diamond cubic silicon (space group Fd3̄m, No. 227), vacancy-mediated Bi diffusion on the Si sublattice, path: the lowest for long-range travel, charge -1 by DFT-r2SCAN (remark: a change of spin could lower the barrier; this method missed its lab check) -> lowest principal value of the elastic dipole difference, saddle point minus orientation-averaged ground state (positive = expansive) -14.1 eV, middle eigenvalue of ΔP = P_saddle − ⟨P_ground state⟩, with ⟨ ⟩ the average over orientations (positive for lattice expansion) -6.2 eV, largest eigenvalue of ΔPij = Pij(saddle) − ⟨Pij(ground state)⟩ averaged over orientations (positive for lattice expansion) 1.6 eV
HZO (space group Pc, No. 7), interstitial H (Hᵢ) diffusion, an ordered alloy, path: the lowest for long-range travel within one plane, charge +1 by DFT-PBEsol (remark: a rival form or path lies close; not checked against measurements) -> lowest principal value of the elastic dipole difference, saddle point minus orientation-averaged ground state (positive = expansive) -4.5 eV, middle eigenvalue of ΔP = P_saddle − ⟨P_ground state⟩, with ⟨ ⟩ the average over orientations (positive for lattice expansion) -0.4 eV, largest eigenvalue of ΔPij = Pij(saddle) − ⟨Pij(ground state)⟩ averaged over orientations (positive for lattice expansion) 7.4 eV